Simulation summary

When MgMnBr4 (R-3m, No. 166) is calculated with r2SCAN+U+rVV10, the m_h* along the lightest direction is 1.56 m0 and the energy separation to the next band at the valence band maximum is 0.00 eV.

We ran a calculation of effective masses (r2SCAN on HSE06's structure, without spin-orbit coupling) on CaMg5P4 (P-3m1) and found that its m_h* along the lightest direction is 0.19 m0, its maximum eigenvalue of the hole effective-mass tensor is 1.29 m0, its energy separation to the next band at the valence band maximum is 0.34 eV, its minimum energy separation to the next conduction band for states near the CBM is 0.36 eV and its minimum splitting between the top two valence bands near the VBM is 0.25 eV.

We ran a calculation of effective masses (r2SCAN on HSE06's structure, without spin-orbit coupling) on InTe (R3m) and found that its m_h* along the lightest direction is 0.189 m0, its maximum eigenvalue of the hole effective-mass tensor is 1.862 m0, its energy separation to the next band at the valence band maximum is 0.82 eV and its mean effective mass m* of the heavier charge carrier is 0.47 m0. As measured, InTe (tetragonal, I4/mcm) has a hole mass of 0.26 m_e.

We ran a calculation of effective masses (r2SCAN on HSE06's structure, without spin-orbit coupling) on strontium metaantimonate (C2/m, No. 12) and found that its m_h* along the lightest direction is 2.31 m0, its maximum eigenvalue of the hole effective-mass tensor is 8.55 m0, its energy separation to the next band at the valence band maximum is 0.14 eV, its minimum energy separation to the next conduction band for states near the CBM is 2.51 eV and its minimum splitting between the top two valence bands near the VBM is 0.01 eV.